First-principles data

1. Ag8Cd (No. 139): MACE-MPA-0 (machine-learned potential) bulk modulus K 78 GPa
2. Mn8Ru3Pd (No. 123): PBEsol (remark: doubtful) bulk modulus K 181 GPa
3. Co2VSi2 (I4/mmm), on the lattice of Co2ZrSi2: PBEsol bulk modulus K 108 GPa
4. Sc2RhCu (No. 225): PBEsol bulk modulus K 124 GPa
5. C3Se8 (No. 2): PET-OMat-S+D3(BJ) (machine-learned potential) bulk modulus K 17 GPa
6. MgPbSnSe3 (No. 156): r2SCAN bulk modulus K 57 GPa
7. FeCoPt2Ni4 (No. 115): PET-OMat-S (machine-learned potential) bulk modulus K 114 GPa
8. HfIr (P4/mmm): LDA bulk modulus K 249 GPa